Calculations on Mg4Zn3O7 [I4/mmm, no. 139] with r²SCAN yield a V/N of 9.5 Å^3/atom.
With r²SCAN, we obtain for SrLaPd2P2 [P-3m1, no. 164] a wavenumber of the lowest-lying optical phonon at the Brillouin zone centre (negative if imaginary) of 83.59 1/cm.